With r2SCAN, we obtain for Sc4CoAl (space group F-43m) a magnetic moment at the Co site of -0.37 μB.